First-principles data

Calculations on In2Au4SbBi (F222) with DFT (PBEsol) (remark: doubtful) yield an average DOS within approximately ±0.4 eV of the Fermi level of 0.405 states/eV per atom.

Calculations on NiZn13 (C2/m) with TASK yield an average DOS within approximately ±0.4 eV of the Fermi level of 0.201 states/eV per atom.

Calculations on La4Ni8CuAgSb6 (I-42m) with r2SCAN meta-GGA yield an average DOS within approximately ±0.4 eV of the Fermi level of 0.527 states/eV per atom.

With r2SCAN meta-GGA, we obtain for CoPtNi2Si4 (Amm2) (ordered, space group Amm2, 50% unlike pairs) an average DOS within approximately ±0.4 eV of the Fermi level of 0.321 states/eV per atom and a relative energy vs. the I4mm ordering with 100% heteroatomic pairs of -22.58 meV atom⁻¹.

Calculations on Ta10Nb3 (P-1) with DFT (PBEsol) yield an average DOS within approximately ±0.4 eV of the Fermi level of 1.323 states/eV per atom.

With rVV10, we obtain for C8H7Cl4N2O2 (P21/m) (external pressure of 1.5 GPa) an average DOS within approximately ±0.4 eV of the Fermi level of 0.051 states/eV per atom.

Calculations on Hf4Zn2Cd5 (P2/m) (on the lattice of Hf4Zn2In5) with DFT (PBEsol) yield an average DOS within approximately ±0.4 eV of the Fermi level of 0.799 states/eV per atom.

Calculations on TaNb3Co4P4 (Pm) (+2.25% shear strain between [100] and [001]) with r2SCAN meta-GGA yield an average DOS within approximately ±0.4 eV of the Fermi level of 0.671 states/eV per atom, a strain energy per atom of 2.597 meV atom⁻¹ and a shear component of the stress tensor of 2.974 GPa.

With DFT (PBEsol), we obtain for Ni2AgCu6Sn3 (Imm2) (at 20 GPa) an average DOS within approximately ±0.4 eV of the Fermi level of 0.350 states/eV per atom.

With DFT (PBEsol), we obtain for Zr4Ni4LiAg (P4/mbm) an average DOS within approximately ±0.4 eV of the Fermi level of 0.808 states/eV per atom and a configurational energy (P4/m ordering taken as zero) of 3.488 meV atom⁻¹.

With mBEEF, we obtain for Fe10Si (C2/m) (spin-restricted) (remark: doubtful: the cells may differ in a second way, such as a distortion that only some of them made, so their differences needn't come from the stated change) an average DOS within approximately ±0.4 eV of the Fermi level of 1.350 states/eV per atom.

With WC, we obtain for alpha-ThSi2-type LaSi2 an average DOS within approximately ±0.4 eV of the Fermi level of 0.533 states/eV per atom.